rigid-ion Morse (force field) gives ordered Ba$_{0.5}$Sr$_{0.5}$TiO$_{3}$ (Imm2) (remark: doubtful) an energy of mixing from BaTiO3 and SrTiO3 in the Amm2 structure of 5.879 meV/atom.